[DFT (PBEsol)] gamma-CuBr (space group F-43m), +1.6% uniaxial strain along [110], other dimensions held: average nearest-neighbor distance = 2.432 angstrom, smallest first-neighbour distance of copper = 2.432 angstrom, longest Cu bond length in the first coordination shell = 2.434 angstrom
[DFT (PBEsol)] Sb2Te3, freestanding sheet: average nearest-neighbor distance = 3.013 angstrom, thickness between the outermost atoms = 7.343 angstrom, cell parameter a = 4.239 angstrom, ⟨d⟩ from the Sb site to its 6 NNs = 3.061 angstrom